DFT results

crystal, space group, case, theory, remark, result, experiment
β-brass (CuZn), "Pm-3m, cubic", "(1 1 0)-oriented surface, 12.4 Å film", PBE+D3(BJ), -, WF 4.69 eV, -
Hf2ZrTiO8, "I-4, tetragonal", -, BLYP, -, electron effective mass 3.06 m0, -
LaLuO3, P3m1, "(11-20) surface, 5.6 Å film", GGA-PBE, -, avg. NN distance rNN 2.171 angstrom; extent of the slab's atomic coordinates along the surface normal 4.603 angstrom; shortest nearest-neighbor distance 1.994 angstrom, -
(1 1 0) Mo surface, "Im-3m, cubic", 20.1 Å film, DFT-LDA, -, density of states N(E) averaged over approximately EF ± 0.2 eV 0.775 states/eV per atom, -
SnSi3O8, Cmmm, "neutral Si vacancy (site 2 of 2), 24-atom cell", r²SCAN, -, theoretical largest spacing between adjacent energy levels near the Fermi level 3.919 eV; theoretical E_gap (HOMO-LUMO) 0.000 eV, -
AlGaP2, P-4m2, -, PBE+D3, -, cell volume per atom 20.6 Å3/atom, -
Ba3ZrSn2O9, "P4/mmm, tetragonal", "H on the O site (site 1 of 4), 1 in 18", BLYP, -, theoretical largest spacing between adjacent energy levels near the Fermi level 1.762 eV; theoretical E_gap (HOMO-LUMO) 0.000 eV, -
YScSi2O7, C2, "N substituting for O (site 4 of 4), 4.76% N", GGA-PBEsol, doubtful, maximum spin magnetic moment on a single atom 0.521 Bohr magnetons, -
CoNiSi4, "R-3m, rhombohedral", "neutral Ni self-interstitial, 24-atom cell", GGA-PBE, -, density of states N(E) averaged over approximately EF ± 0.4 eV 0.207 states/eV per atom, -
Sn2GeSi5, "P-42m, tetragonal", "neutral Si vacancy defect (next to 1 Ge, 1 Si and 2 Sn), 32-atom cell", r²SCAN, -, average nearest-neighbor outward relaxation at the defect site -0.168 angstrom; largest displacement of a host atom 0.440 angstrom, -
Pb5S4Te, C2/m, "(010) surface, 6.5 Å film", HSE, -, ionisation energy 4.80 eV, -
(1 1 1) vacancy-ordered double perovskite Cs2MoCl6 surface, -, 6.1 Å film, GGA-PBE, -, WF 4.98 eV, -
corundum-type Rh2O3, -, -, HSE06@PBE, -, theoretical electronic band gap 1.97 eV, band gap = 1.4 eV (I)
CrSBr, "Pmmn, orthorhombic", "two-dimensional (2D) nanosheet, 2 layers", DFT-LDA, -, ionisation energy 5.90 eV, -
RuIr, "R-3m, rhombohedral", "neutral Ru antisite on the Ir site, 32-atom cell", r²SCAN, -, density of states N(E) averaged over approximately EF ± 0.4 eV 0.941 states/eV per atom, -
NbSSe, P-3m1, "sheet, 4 layers", GGA-PBE, -, density of states N(E) averaged over approximately EF ± 0.2 eV 0.870 states/eV per atom, -
(10-10) Mo3CP2 surface, "R32, rhombohedral", 6.2 Å film, GGA-PBEsol, -, avg. NN distance rNN 2.205 angstrom; extent of the slab's atomic coordinates along the surface normal 5.234 angstrom; shortest nearest-neighbor distance 1.977 angstrom, -
CoNiTe4, "P-3m1, trigonal", -, GGA-PBE, without LO-TO splitting, maximum zone-center phonon frequency (no LO-TO splitting) 226 cm-1, -
RuIrNiCu, Pmm2, -, GGA-PBE, -, transverse sound velocity vt of the polycrystalline aggregate 2.871 km/s; Debye temperature from elastic constants 406.7 K, -
PbSiGe2, "P-4m2, tetragonal", "B on the Si site, 1 in 8", GGA-PBEsol, -, a 4.091 angstrom; lattice parameter c 6.015 angstrom; average bond length at the dopant site (4 nearest neighbors) 2.143 angstrom; relative change in mean atomic volume -2.653 %, -
Sc3NSe3, "P-62m, hexagonal", -, PBE+D3(BJ), -, a 6.657 angstrom; lattice parameter c 3.559 angstrom, -
(1 0 0) KLaTi2O6 surface, "I-42m, tetragonal", 5.5 Å film, DFT-LDA, doubtful: it includes the strain energy of another functional's geometry, surface energy per unit area 1.08 J m-2, -
(10-10) W2Mo surface, "P-3m1, trigonal", 15.4 Å film, GGA-PBE, -, WF 4.30 eV, -
(11-20) δ-WN surface, -, 5.7 Å film, GGA-PBEsol, -, WF 4.50 eV, WN (phase not stated): work function = 5 eV